We ran GGA-PBEsol on Nb4GeC2Sb (P-6m2) and found that its formation energy from the elements is -0.56 eV per atom. We ran WC on VSn (I4/mmm) and found that its N(E) within ~0.2 eV of E$_{F}$ is 0.791 states/eV per atom and its average electron speed at the Fermi level is 2.938 10⁵ m/s. We ran GGA-PBEsol on Sc$_{3}$In$_{2}$N$_{5}$ (I4/mmm) and found that its formation energy from the elements is -1.14 eV per atom. We ran HSE on SrCa$_{2}$P$_{2}$ (P$\bar{3}$m1) and found that its calculated lowest direct band-gap energy E$_{dir}$ is 2.748 eV. When HfZrRu$_{2}$Sb$_{2}$ (P$\bar{4}$m2) is calculated with GGA-PBEsol, the N(E) within ~0.2 eV of E$_{F}$ is 1.307 states/eV per atom, the modulus of rigidity (Hill average) is 49.69 GPa, the Hill-averaged Young's modulus is 134.5 GPa, the elastic stiffness coefficient c$_{11}$ is 216.8 GPa, the elastic stiffness coefficient c$_{12}$ is 128.4 GPa and the elastic stiffness coefficient c$_{13}$ is 114.1 GPa. We ran GGA-PBEsol on RbB2NbO6 (R-3) and found that its B$_{0}$ is 50 GPa. When Pb$_{2}$TiSe$_{2}$S$_{2}$ (Fmm2) (keeping the Cd$_{2}$TiSe$_{2}$S$_{2}$ lattice) is calculated with GGA-PBEsol (remark: without LO-TO splitting), the highest optical phonon frequency at Γ is 396 cm-1. When Sc$_{2}$NiIn (P4/mmm) is calculated with MS0, the formation energy from the elements is -0.53 eV per atom. We ran r²SCAN on MgScTa (I4mm) (keeping the MgScZr lattice) (remark: without LO-TO splitting) and found that its highest optical phonon frequency at Γ is 219 cm-1. When BeZn$_{2}$S$_{3}$ (Imm2) is calculated with r²SCAN, the formation energy from the elements is -1.05 eV per atom. We ran SevenNet-0 (machine-learned potential) on TiV2Sb (P42/mmc) and found that its min. optical phonon freq. at Γ (imag. as negative) is 96.82 cm-1. When Ru$_{6}$Ge$_{2}$Si (P$\bar{6}$) is calculated with MACE-MPA-0 (machine-learned potential), the volume per atom is 14.3 Å³/atom.